With r2SCAN+rVV10, we obtain for a film of tetragonal Ni₃P (110) on cubic ZnS (110) a shortest distance across of 2.20 Å and an interface dipole of -0.261 eV.
With r2SCAN+rVV10 with HSE06 band edges, we obtain for the SiO₂ (001) (I-42d)/rhombohedral BaTiF₆ (01-12) interface, lattice match 3 a valence offset (film less substrate) of 0.802 eV and a conduction offset (film less substrate) of 1.99 eV.